Calculated properties

* Mg3V7Si5O20 (C2/m): r2SCAN+U E_hull (compound itself excluded from the hull) 20 meV/atom
* Ca3CrO4 (Pmmm): r2SCAN E_hull (compound itself excluded from the hull) 70 meV/atom